Formula; Symmetry; Method; Result
monoclinic AmCaSr₂O₆; P2₁/c, monoclinic; r²SCAN; "electrons per atom (filled shells, Am 6d) 1.6; band centre from the valence band top (filled shells, Am 6d) -3.36 eV; electrons per atom (filled shells, Am 5f) 5.7; band centre from the valence band top (filled shells, Am 5f) -1.80 eV; electrons per atom (filled shells, O 2p) 4.9; band centre from the valence band top (filled shells, O 2p) -2.27 eV"
tetragonal In₂Ir₄LaGe₄; I4̄2m, tetragonal; r²SCAN; "electrons per atom (filled shells, La 5d) 2.1; band centre from the Fermi level (filled shells, La 5d) -3.08 eV; electrons per atom (filled shells, La 4f) 0.2; band centre from the Fermi level (filled shells, La 4f) -2.05 eV; electrons per atom (filled shells, Ir 5d) 8.1; band centre from the Fermi level (filled shells, Ir 5d) -3.32 eV"
Rb3Sc2US6; C2/m; r2SCAN+rVV10; "electrons per atom (filled shells, Rb 4p) 6.0; band centre from the valence band top (filled shells, Rb 4p) -12.51 eV; electrons per atom (filled shells, Sc 3d) 1.5; electrons per atom (filled shells, U 6d) 2.1; electrons per atom (filled shells, U 5f) 2.9; band centre from the valence band top (filled shells, U 5f) -0.30 eV"
tetragonal Zn₉Cu₂Ba; I4₁/amd, tetragonal; r²SCAN; "electrons per atom (filled shells, Ba 5p) 6.0; band centre from the Fermi level (filled shells, Ba 5p) -13.20 eV; electrons per atom (filled shells, Cu 3d) 9.8; band centre from the Fermi level (filled shells, Cu 3d) -3.24 eV; electrons per atom (filled shells, Zn 3d) 10; band centre from the Fermi level (filled shells, Zn 3d) -7.44 eV"
orthorhombic germanium diselenide; Fdd2, orthorhombic; r2SCAN+rVV10; "electrons per atom (filled shells, Ge 4s) 1.3; band centre from the valence band top (filled shells, Ge 4s) -9.33 eV; electrons per atom (filled shells, Ge 4p) 2.3; electrons per atom (filled shells, Se 4p) 4.3; band centre from the valence band top (filled shells, Se 4p) -2.09 eV"
LaIrGa2Al4; P4/mmm; r²SCAN; "electrons per atom (filled shells, Ga 4s) 1.0; band centre from the Fermi level (filled shells, Ga 4s) -6.86 eV; electrons per atom (filled shells, Ga 4p) 2.3; band centre from the Fermi level (filled shells, Ga 4p) -2.88 eV; electrons per atom (filled shells, Al 3p) 2.0; band centre from the Fermi level (filled shells, Al 3p) -3.77 eV"
Y4PuSe5; Immm; r²SCAN; "electrons per atom (filled shells, Y 4d) 2.1; electrons per atom (filled shells, Pu 6d) 2.2; electrons per atom (filled shells, Pu 5f) 5.7; band centre from the Fermi level (filled shells, Pu 5f) -0.85 eV; electrons per atom (filled shells, Se 4p) 4.5; band centre from the Fermi level (filled shells, Se 4p) -5.14 eV"
orthorhombic inverse perovskite Sr₃SiO; -; r2SCAN+rVV10; "electrons per atom (filled shells, Si 3p) 4.4; band centre from the valence band top (filled shells, Si 3p) -1.08 eV; electrons per atom (filled shells, O 2p) 5.4; band centre from the valence band top (filled shells, O 2p) -4.15 eV"